Task: estimate the PBEsol, harmonic result for tetragonal Au2PrSi2 [I4/mmm].
Answer: mean force constant of Au (PBEsol) 91 N/m

Q: What does PBEsol, harmonic give for cubic PbAuHo [F-43m]?
A: The mean force constant of Au (PBEsol) is 116 N/m.

Task: estimate the PBEsol, harmonic result for tetragonal Au2NdSi2 [I4/mmm].
Answer: mean force constant of Au (PBEsol) 93 N/m

Task: estimate the PBEsol, harmonic result for hexagonal AlAuHf [P63mc].
Answer: mean force constant of Au (PBEsol) 140 N/m